crystal & symmetry & system & theory & result & measured \\
\hline
HfGeO4 & I41md & - & r2SCAN & formation energy -2.69 eV per atom & - \\
AcThB$_4$C$_2$ (0001) surface & R$\bar{3}$m & - & r2SCAN & surface energy 1.31 J/m² & - \\
Cu$_2$BeSiTe$_4$ & I$\bar{4}$ & - & DD-RSH-CAM with spin-orbit coupling & calculated band gap 1.29 eV & - \\
Ga5As3S3 & Pna21 & (210) surface & r2SCAN+rVV10 & surface energy 0.66 J/m² & - \\
MnGa$_2$ (1$\bar{1}$1) surface & P$\bar{1}$ & - & r2SCAN & surface energy 0.82 J/m² & - \\
Bi2Ge3Te6 & R3m & - & optB86b-vdW & density 6.93 g/cm³; energy above competing phases 31 meV/atom; states at Fermi level 0.13 per eV per atom & density 7.15 g/cm³ (directly measured density) \\
Li$_2$PbW$_2$TeO$_{12}$ & P2/c & - & r2SCAN+U & bulk modulus 100 GPa & - \\
aluminum antimonide (AlSb) & P6$_3$mc & - & r2SCAN & shear modulus 32 GPa; Young's modulus 81 GPa & AlSb (F-43m): shear modulus 33 GPa (polycrystal, 298 K), Young's modulus 83 GPa (polycrystal, 298 K) \\
Lu$_6$PtGe$_2$Si$_8$ & Pmm2 & - & r2SCAN & shear modulus 58 GPa; Young's modulus 146 GPa & - \\
ScMoGe & P-62m & no spin & r2SCAN & density 6.79 g/cm³; cohesive energy 4.94 eV/atom; states at Fermi level 1.053 per eV per atom & - \\
Ba$_5$O(PO$_4$)$_3$ & P6$_3$/m & - & r2SCAN & volume 16.8 Å³ per atom & - \\
NiCu5Al4 & R-3m & neutral Cu vacancy, Cu-rich & r2SCAN & formation energy 0.32 eV & - \\